Calculated properties

| Compound | Space group | System | Functional | Remark | Result |
|---|---|---|---|---|---|
| CaCo2P2(100) surface | I4/mmm | film thickness 5.7 Å | r²SCAN | - | mean density of states in a window of roughly ±0.2 eV centred on E_F 0.462 states/eV per atom; maximum site-projected spin moment 0.001 Bohr magnetons |
| delta′-dititanium nitride(001) surface | - | film thickness 6.6 Å | LDA | - | mean density of states in a window of roughly ±0.2 eV centred on E_F 0.684 states/eV per atom |
| LiAg3 | I4/mmm | - | WC | - | mean density of states in a window of roughly ±0.2 eV centred on E_F 0.288 states/eV per atom; ⟨v_F⟩ 10.77 10⁵ m/s |
| Cu2SnBi | P-6m2 | (11-20) surface, 8.5 Å film | optB88-vdW | doubtful | mean density of states in a window of roughly ±0.2 eV centred on E_F 0.405 states/eV per atom |